First-principles data

Boltzmann equation in the hybrid HSE06 run on ZnAl4As4Se (R3m), temperature: 300 finished: HSE06 lattice thermal conductivity κ_lat at 300 K, averaged over x, y and z = 23.3 W/m-K, lattice thermal conductivity along the least conductive direction at 300 K (BTE, HSE06) = 15.40 W/m-K, HSE06 Boltzmann-transport lattice thermal conductivity anisotropy (highest/lowest direction) at 300 K = 1.77, avg. phonon linewidth/frequency (300 K, BTE, HSE06) = 0.50 %, off-diagonal share of the lattice thermal conductivity at 300 K in an HSE06 BTE calculation = 0.44 %
Boltzmann equation in the hybrid HSE06 run on Be4TeO7 (F-43m), temperature: 300 finished: HSE06 lattice thermal conductivity κ_lat at 300 K, averaged over x, y and z = 73.2 W/m-K, lattice thermal conductivity along the least conductive direction at 300 K (BTE, HSE06) = 73.17 W/m-K, HSE06 Boltzmann-transport lattice thermal conductivity anisotropy (highest/lowest direction) at 300 K = 1.00, avg. phonon linewidth/frequency (300 K, BTE, HSE06) = 0.30 %, off-diagonal share of the lattice thermal conductivity at 300 K in an HSE06 BTE calculation = 1.00 %
Boltzmann equation in the hybrid HSE06 run on MgGeAs2 (Pna2_1), temperature: 300 finished: HSE06 lattice thermal conductivity κ_lat at 300 K, averaged over x, y and z = 11.7 W/m-K, lattice thermal conductivity along the least conductive direction at 300 K (BTE, HSE06) = 11.40 W/m-K, HSE06 Boltzmann-transport lattice thermal conductivity anisotropy (highest/lowest direction) at 300 K = 1.06, avg. phonon linewidth/frequency (300 K, BTE, HSE06) = 0.65 %, off-diagonal share of the lattice thermal conductivity at 300 K in an HSE06 BTE calculation = 1.05 %
Boltzmann equation in the hybrid HSE06 run on wurtzite-derived MgGeN2, temperature: 300 finished: HSE06 lattice thermal conductivity κ_lat at 300 K, averaged over x, y and z = 67.5 W/m-K, lattice thermal conductivity along the least conductive direction at 300 K (BTE, HSE06) = 65.09 W/m-K, HSE06 Boltzmann-transport lattice thermal conductivity anisotropy (highest/lowest direction) at 300 K = 1.09, avg. phonon linewidth/frequency (300 K, BTE, HSE06) = 0.41 %, off-diagonal share of the lattice thermal conductivity at 300 K in an HSE06 BTE calculation = 0.36 %